PBEsol ΔSCF on r2SCAN+rVV10 geometries run on clean m-HfO2(-111), surface Hf atom (bonded to 5 O, and to 2 F of the adsorbate; 0.4 Å below the adsorbate-free surface's top heavy atom) beside reacted XeF2 (split into Xe (on Hf) and 2 × F (on Hf)), surface coverage 0.76 nm⁻² (remark: its lab check passed, but had no case like this; its calibration, in a metal, may not carry over; other products may be lower; less sure for a transition metal in a compound) finished: core-level Hf 4f7/2 binding energy (from the vacuum level of the adsorbate-free surface, calibrated to one measured line) = 21.28 eV